DFT results

- amorphous InGaZnO4 (cooled at 3 K/ps), Zn atom (bonded to 4 O; 3.96 Å from the defect) at an O vacancy holding one H (charge -1; as H on metal; the missing O was bonded to 2 In, 1 Ga and 1 Zn; nearest metals Zn at 1.7 Å, Ga at 1.7 Å, In at 2.0 Å, In at 2.3 Å and Zn at 3.2 Å): r²SCAN (remark: not checked against measurements; a learned potential made the glass; it may ionize in a larger cell; metals trap two of the electrons, and in HSE06 such forms are almost never as stable as charge +1; without the cell's charged background, about 0.2 eV higher per unit of positive charge; with the core hole its sign may differ) initial-state Zn 1s binding-energy shift (relative to its element's mean in the defect-free film) 0.40 eV, initial-state Zn 1s binding-energy shift (relative to the same atom without the defect) -0.08 eV